| Crystal | Space group | Method | Volume [Å³/atom] |
|---|---|---|---|
| OsPSb | Pmn2_1, no. 31 | DFT-PBEsol | 17.8 |
| MgZnCd2STe3 | Pm, no. 6 | DFT (r2SCAN) | 30.4 |